The Nd_Zn defect in Zn4P6N12S in I-43m (chemical potentials set by the host's decomposition products) was studied in r²SCAN with HSE06 band edges, where its formation energy for EF in the middle of the band gap equals 1.35 eV.
The Sb_Bi defect in Ba2BiSbO6 in R-3 was studied in r²SCAN with HSE06 band edges, where its no-phonon line energy for electron trapping by the defect in charge state +1 equals 1.65 eV, its Franck–Condon shift for electron capture at charge +1 equals 0.78 eV, its mean phonon energy ħω for electron capture at q = +1 equals 59 meV, its lower-bound estimate of the Huang–Rhys parameter S for electron trapping in charge state +1 equals 13.2, its configuration-coordinate crossing-point barrier for electron capture by the +1 charge state equals 0.25 eV and its Eem (radiative e⁻ capture, initial charge +1) equals 0.87 eV.